{"compound": "tetragonal LiCuAl2Se4", "space_group": "I-42m", "system": "substitutional Ge impurity at the Al site (GeAl), 1 in 8", "method": "HSE06 hybrid DFT", "remark": "doubtful", "theoretical widest DOS gap near the Fermi level E_F [eV]": 0.579, "net spin magnetic moment per cell [Bohr magnetons]": 0.500, "maximum site-projected spin moment [Bohr magnetons]": 0.089}